At the r²SCAN-D4//ωB97X-D3(BJ) level, the gas-phase dissociative ionization e⁻ + SnMe3(OAc) → SnMe2(OAc)⁺ + CH3 + 2 e⁻ (remark: not checked against measurements) shows a thermodynamic threshold (T = 0 K) of 8.59 eV. According to r²SCAN with semicore states, an O atom (bonded to 2 In and 2 Zn at 1.95 to 2.19 Å) in amorphous InGaZnO_x (In/Ga/Zn molar ratio 1/3/2) (defect-free quenched configuration #3) (remark: such values missed their lab check; a learned potential made the glass; the sign means little, as η is near 1) has a ¹⁷O quadrupolar coupling constant C_Q of 1.76 MHz. At the ωB97X-D3(BJ) level, an intermediate formed when HfF4 undergoes gas-phase ligand exchange with BH3 to yield HfHF3 and BH2F (2S+1 = 1, both reactant-side and product-side bonds present) shows an interatomic distance R(Hf-F) for the bond cleaved during the reaction of 2.15 Å, a MBO of the Hf–F bond that breaks in the reaction of 0.42, an interatomic distance R(B-H) for the bond cleaved during the reaction of 1.25 Å, a MBO of the B–H bond that breaks in the reaction of 0.74, a Hf-H bond distance (bond that forms during the reaction) of 2.22 Å and a Mayer bond order for the hafnium–hydrogen bond established in the course of the reaction of 0.23. According to r²SCAN ΔSCF on HSE06+D3(BJ) geometries, an S atom (bonded to 3 Mo at 2.39 Å; 1.6 Å into the monolayer MoS2 from the interface) in a stack of amorphous Al2O3/monolayer MoS2 stack (remark: atoms' shifts narrowly missed their lab check; one small model of the interface) has a core-level S 2p binding-energy shift (relative to the mean line inside the monolayer MoS2) of 0.00 eV. At the rev-vdW-DF2 level, the decomposition of chemisorbed or physisorbed HN(CH3)2 to surface-bound N(CH3)2 and H on Co/Si-terminated CoSi(100) shows a d(N–H) at the transition state for the bond being cleaved of 1.38 Å, a TS imaginary mode frequency with a frozen slab (absolute value) of 1005 cm-1, a net atomic Bader charges summed over the adsorbate in the transition state of -0.32 e and a ZPE correction to Ea,fwd of -0.19 eV. At the DD-RSH-CAM level, the Ru_i defect in bixbyite In2O3 in Ia-3 (remark: a lower state may be missing; this method missed its lab check on levels) shows a zero-phonon line (ZPL) for electron capture at q = +4 of 2.09 eV, a dFC (electron capture, initial charge state +4) of 0.92 eV, an avg. phonon energy (e⁻ capture at q = +4) of 64 meV, a lower bound on the electron–phonon coupling strength (Huang–Rhys S) for electron capture at defect charge +4 of 14.4, a classical CC-diagram barrier to nonradiative electron trapping by a defect of charge +4 of 0.37 eV and a peak photon energy emitted if electron capture by the +4 charge state is radiative of 1.17 eV. According to optB88-vdW//rev-vdW-DF2, CH2C(CH2)N adsorbed on the (10-12) facet of TaSi2 with Si as the terminating layer (remark: the same calculation in rev-vdW-DF2 missed its lab check) has a formation energy taking CH4(g), NH3(g) and H2(g) as reference states of 2.35 eV. According to DD-RSH-CAM, the Ru_i defect in zircon-type HfSiO4 has a closest ruthenium–oxygen distance, charge state -2 of 2.04 Å and a closest ruthenium–oxygen distance, charge state -4 of 2.12 Å.